P42/mnm RuO2(110) on Pnma CaSc2O4(001) was studied in r²SCAN+rVV10, where its closest atomic contact across the interface equals 2.04 Å and its interface dipole equals 0.42 eV.

Within r²SCAN+rVV10 with HSE06 band edges, P4/mbm Ta3B2(100) on I4/mmm Sr2ZnN2(110) (remark: this method failed a lab check: a barrier's change between two metals on one substrate) is found to have a Schottky barrier height for electrons of 0.02 eV and a Schottky barrier height for holes of 1.60 eV.